Simulation summary

When RaLa2Al2O7 [I4/mmm] (temperature: 300) is calculated with Boltzmann equation in r²SCAN, the mean lattice thermal conductivity at 300 K by the Boltzmann equation in r2SCAN is 5.31 W/(m K), the lattice thermal conductivity in r2SCAN at 300 K in the worst direction is 4.30 W/(m K), the ratio of the best direction's lattice thermal conductivity to the worst's at 300 K by the Boltzmann equation in r2SCAN is 1.34, the mean width of the phonons, as a share of their frequency, at 300 K by the Boltzmann equation in r2SCAN is 3.33 % and the share of the lattice thermal conductivity that is tunnelling between modes at 300 K by the Boltzmann equation in r2SCAN is 9.65 %.